interstitial O in amorphous Ga-Zn oxide (Ga:Zn = 1:1), charge -2, as an oxide ion, with O bonded to Ga at 1.80 Å, Zn at 1.90 Å, Zn at 2.14 Å; r2SCAN (remark: a learned potential made the glass); highest harmonic wavenumber of the defect's atoms, with the host held 690 cm-1; Bader charge of that O -1.31 e
monoclinic ZrO2 (P21/c), Pb on Zr's site, charge +1, spin 1/2, about C1 symmetry, nucleus: O with 2 Zr at 2.07 to 2.18 Å and 1 Pb at 2.11 Å, 3.03 Å from the atom with the most spin; r²SCAN on HSE06 geometries (remark: in a test radical the isotropic part was over 25% off the all-electron value); isotropic ¹⁷O hyperfine coupling a -1.68 MHz; axial ¹⁷O hyperfine coupling b (A∥ = a + 2b) -3.83 MHz
amorphous InGaZnO4 of low density (4.75 g/cm³), Zn atom (neighbours O at 1.90, 2.03 and 2.20 Å; H at 1.68 Å; nearest metal Zn at 2.68 Å; 1.68 Å from the defect) at an O vacancy holding one H (charge 0; as H on metal; the missing O was bonded to 2 In and 1 Zn; nearest metals In at 2.1 Å, Zn at 2.2 Å, In at 2.4 Å, Ga at 3.1 Å and Ga at 3.8 Å); r2SCAN (remark: not checked against measurements; a learned potential made the glass; it may ionize in a larger cell; the isotropic part lacks core polarization; this form is never the stable one in HSE06); isotropic ⁶⁷Zn hyperfine coupling 26.9 MHz; principal ⁶⁷Zn hyperfine value (smallest in size) 25.0 MHz; principal ⁶⁷Zn hyperfine value (middle in size) 26.2 MHz; principal ⁶⁷Zn hyperfine value (largest in size) 29.5 MHz
(44-81) twin boundary of WC-structured TaN; PBEsol (remark: not checked against measurements; a lower structure may exist); work of separation 4.59 J/m²
a-Ga-Zn-O (cation ratio Ga:Zn = 2:1), O atom (neighbours Ga at 1.84 Å (which has 4 O), Ga at 1.88 Å (5 O), Zn at 1.97 Å (4 O)), sample 2, generated by quenching, no defect introduced, smeared by 1 eV, energy axis anchored to the peak position measured for ZnO; LAK with a full core hole on r²SCAN geometries (remark: such values missed their lab check; a learned potential made the glass); onset of the O K-edge absorption (where the cross-section reaches 0.25 Mb) 532.32 eV; centroid of the O K-edge absorption (over 528 to 548 eV) 538.67 eV; peak energy of the O K-edge absorption (the only peak) 534.4 eV
HfB₂ (P6/mmm), Moᵢ migration; r2SCAN; Bader charge of Mo (at the transition state) -0.04 e; magnetic moment of Mo (at the transition state) 0 μB; relaxation volume (at the transition state) 27.8 Å³; shortest Mo-B distance (at the transition state) 1.98 Å; shortest Mo-Hf distance (at the transition state) 2.10 Å
W (Im-3m), kink in the step along [001] on the (110) surface, non-reconstructed (14 7 -1) vicinal model, 11.0 Å between kinks, 6.7 Å terraces; LDA on rescaled PBEsol geometries (remark: the same calculation in r2SCAN+rVV10 missed its lab check; not converged with the slab's thickness or the k-mesh; negative in at least one functional, perhaps from numerical error or the kinks' interaction); kink formation energy 26 meV
bromine-doped CdTe (F-43m) with a dopant concentration of 4.5×10²⁰ atoms/cm³ (3.12% of the tellurium replaced), periodic impurity array (q = 0), undoped r2SCAN+rVV10 latt. params., w/o SOC; r2SCAN (remark: the same calculation in HSE06 missed its lab check); computed change in the band gap on doping (between the host-like band edges) -0.052 eV